Task: estimate the r²SCAN result for interstitial As at the Σ5 (001) twist grain boundary in diamond-cubic Si (most stable interstitial site, charge 0, one solute atom per 1.48 nm²) (remark: not checked against measurements).
Answer: impurity segregation energy, bulk Si interstitial site as zero (negative = exothermic segregation) -2.08 eV